{"compound": "oxygen vacancy (V_O) with adjacent lanthanum-for-hafnium substitution (2 La for 2 Hf) near the interface of amorphous InGaZn4O7 with amorphous HfO2", "system": "0.2 Å into the amorphous HfO2 from interface 1", "method": "r²SCAN", "remark": "one site in one model; the defect moves or rebonds away from this site; a lower structure may be missing; not checked against measurements", "passivation reaction energy (negative if exothermic) exchanging atoms with double hcp La and hcp Hf (Fermi level at mid-gap of amorphous InGaZn4O7) [eV]": 4.80}